Simulation summary

free-standing (101) slab of tetragonal (P42/nmc) HfO₂ with 5 cation layers, indexing cell: 3.6 × 3.6 × 5.2 Å, surface substitution: O → 2 Cl, count on each face: 1 per 45 Å² cell | r2SCAN+rVV10 (remark: not checked against measurements) | effective coordination number in cation layer 1 (counted from the surface, mean of both faces): 6.0 | effective coordination number in cation layer 2 (counted from the surface, mean of both faces): 6.7 | effective coordination number in cation layer 3 (counted from the surface, mean of both faces): 6.8
slab model of the orthorhombic Pca21 ZrO₂ (001) surface (free-standing, 2 cation layers), polar c axis, 2 O replaced by 2 F apiece on each surface per 27 Å² cell, faces labeled by the as-cut polarization | r2SCAN+rVV10 (remark: not checked against measurements; the film left that phase as it relaxed, and what it became depends on the search) | effective coordination number in cation layer 1 (counted from the polarization's positive face): 6.9 | effective coordination number in cation layer 2 (counted from the polarization's positive face): 6.9
freestanding corundum-type Al₂O₃ (α phase, R3̄c) nanosheet with (101̄0) faces and a thickness of 12 cation layers, indexing cell: 4.8 × 4.8 × 13.0 Å, adsorbates: none | r2SCAN+rVV10 (remark: not checked against measurements) | effective coordination number in cation layer 1 (counted from the surface, mean of both faces): 3.8 | effective coordination number in cation layer 2 (counted from the surface, mean of both faces): 5.0 | effective coordination number in cation layer 3 (counted from the surface, mean of both faces): 5.5 | effective coordination number in cation layer 4 (counted from the surface, mean of both faces): 5.7 | effective coordination number in cation layer 5 (counted from the surface, mean of both faces): 5.8 | effective coordination number in cation layer 6 (counted from the surface, mean of both faces): 5.8
slab model of the monoclinic Hf₀.₅Zr₀.₅O₂ (1̄11) surface (P21/c, free-standing, 2 cation layers), hafnium planes alternating with zirconium planes, each surface having 4 oxygen atom(s) per 44 Å² cell replaced with 2 fluorine atoms apiece | r2SCAN+rVV10 (remark: not checked against measurements; it may have no barrier to the lower form; only metastable) | effective coordination number in cation layer 1 (counted from the face with the higher vacuum level): 6.6 | effective coordination number in cation layer 2 (counted from the face with the higher vacuum level): 6.4